{"formula": "Y₄MgZnSe₈", "sg": "F4̄3m", "xc": "PBEsol", "enthalpy of mixing ΔH_mix from the Fd3̄m end members Y₂ZnSe₄ and Y₂MgSe₄ [meV atom⁻¹]": 1.995}